DFT results

At the rev-vdW-DF2 level, HN(CH3)2 adsorbed on Al/Cu-terminated θ-CuAl2(101) shows a zero-point energy change on adsorption of 0.07 eV, a net Bader charge on the adsorbate of -0.09 e, a work function change on adsorption (one adsorbate per 1.41 nm²) of -0.84 eV and a highest harmonic wavenumber of the adsorbate of 3219 cm-1.
According to rev-vdW-DF2, the CH2CF2/Rh(100) adsorption system has a zero-point energy change on adsorption of -0.01 eV, a net Bader charge on the adsorbate of -0.27 e, a work function change on adsorption (one adsorbate per 1.16 nm²) of 0.04 eV and a highest harmonic wavenumber of the adsorbate of 3031 cm-1.
At the rev-vdW-DF2 level, C2H4 adsorbed on Al/Cu-terminated η2-CuAl(001) (axes b < c < a) shows a zero-point energy change on adsorption of 0.03 eV, a net Bader charge on the adsorbate of -1.33 e, a work function change on adsorption (one adsorbate per 1.23 nm²) of 0.20 eV and a highest harmonic wavenumber of the adsorbate of 2930 cm-1.
At the rev-vdW-DF2 level, CH2CHCCH adsorbate on NiAl(100), Al-terminated shows a zero-point energy change on adsorption of 0.02 eV, a net Bader charge on the adsorbate of -2.92 e, a work function change on adsorption (one adsorbate per 1.0 nm²) of -0.13 eV and a highest harmonic wavenumber of the adsorbate of 2983 cm-1.